- rhombohedral Ge2Si5 (R3m, rhombohedral), B atom occupying a Si lattice site (site 4 of 10), sublattice concentration 1/30: DFT-PBEsol lattice constant a 3.871 Å, lattice constant c 66.12 Å, mean distance from the doped site to its 4 nearest neighbours 2.104 Å, change in volume per atom -2.069 %